Simulation summary

r2SCAN+rVV10 gives Au2 Ba2 Bi1 K1 (space group P3̄m1) a modulus of rigidity (G) of 14 GPa and an E-modulus of 37 GPa.